DFT results

| crystal | space group | theory | modulus of elasticity in shear [GPa] | Young's modulus (Y) [GPa] | negative ratio of transverse to axial strain | crystal density [g cm⁻³] | incompressibility K [GPa] | AU | measured |
|---|---|---|---|---|---|---|---|---|---|
| InTiZrSc | P4/nmm, tetragonal | r2SCAN meta-GGA | 42.3 | 109 | 0.28 | 5.84 | 83.1 | 1.0 | - |
| FeS2O8 | P1, triclinic | r2SCAN+U | 21.5 | 52.7 | 0.22 | 2.82 | 31.7 | 0.46 | - |
| Pd8InBi2 | Immm | r2SCAN meta-GGA | 37.6 | 103 | 0.37 | 11.8 | 136 | 0.76 | - |
| TlSCN | Pbcm, orthorhombic | r2SCAN meta-GGA | 8.8 | 23.3 | 0.32 | 5.02 | 20.2 | 0.31 | density = 4.956 g/cm³ (orthorhombic) |
| C24H38Br2NiO2P2 | P-1 | r2SCAN+rVV10 | 5.7 | 14.7 | 0.30 | 1.69 | 11.4 | 1.2 | - |
| CoLa2O5 | P1, triclinic | r2SCAN+U | 42.5 | 110 | 0.30 | 5.66 | 92.0 | 0.18 | - |
| Sb8Se3S9 | P-1 | r2SCAN+rVV10 | 16.1 | 40.8 | 0.27 | 4.91 | 26.1 | 1.8 | - |
| Sr2MnZn3Ge4 | P-4m2 | r2SCAN meta-GGA | 42.1 | 104 | 0.23 | 5.84 | 65.2 | 0.14 | - |
| Al2MnSc6 | P-62m, hexagonal | r2SCAN meta-GGA | 34.4 | 88.0 | 0.28 | 3.22 | 65.9 | 0.79 | - |
| FeBa2O4 | P2_1/c, monoclinic | r2SCAN+U | 30.4 | 79.0 | 0.30 | 5.51 | 63.6 | 0.49 | - |
| CoFe3P4O16 | Pm, monoclinic | r2SCAN+U | 53.4 | 124 | 0.16 | 3.68 | 59.9 | 0.27 | - |
| MnPd2Au6 | C2/m | r2SCAN meta-GGA | 37.5 | 104 | 0.39 | 16.1 | 154 | 0.90 | - |
| PdTi4 | I4/mmm, tetragonal | r2SCAN meta-GGA | 43.1 | 116 | 0.35 | 5.98 | 126 | 0.60 | - |
| Ir3Fe | Cmmm, orthorhombic | r2SCAN meta-GGA | 171 | 434 | 0.27 | 19 | 313 | 0.57 | Ir3Fe (chengdeite, Pm-3m): density = 19.3 g/cm³ (X-ray density) |
| IrLa3Ba | C2/m, monoclinic | r2SCAN meta-GGA | 12.6 | 31.4 | 0.25 | 6.11 | 20.5 | 0.35 | - |
| C11H12N4 | P-1, triclinic | r2SCAN+rVV10 | 5.7 | 14.8 | 0.29 | 1.35 | 11.2 | 6.0 | - |
| Pt5Fe3 | Cmmm, orthorhombic | r2SCAN meta-GGA | 94.6 | 250 | 0.32 | 16.6 | 230 | 0.41 | - |
| Ni3O5B | P2/m, monoclinic | r2SCAN+U | 76.2 | 202 | 0.33 | 5.40 | 190 | 0.76 | - |
| Sc6C2Se3S | C2/m, monoclinic | r2SCAN meta-GGA | 79.9 | 193 | 0.21 | 4.52 | 111 | 0.11 | - |
| MgHg2CdS4 | I-42m | r2SCAN+rVV10 | 15.2 | 42.2 | 0.39 | 5.62 | 61.6 | 1.4 | - |
| PdNi7Si8 | P-1, triclinic | r2SCAN meta-GGA | 84.3 | 219 | 0.30 | 6.27 | 178 | 1.8 | - |
| Ca6S5 | C2/m, monoclinic | r2SCAN+rVV10 | 37.9 | 92.0 | 0.21 | 2.45 | 53.6 | 0.16 | - |
| Sn3ZnBa | I4mm, tetragonal | r2SCAN meta-GGA | 16.7 | 44.6 | 0.34 | 6.47 | 45.9 | 2.1 | - |
| Sn4Mg2Ca3 | C2/m, monoclinic | r2SCAN meta-GGA | 26.1 | 64.7 | 0.24 | 4.22 | 41.2 | 0.56 | - |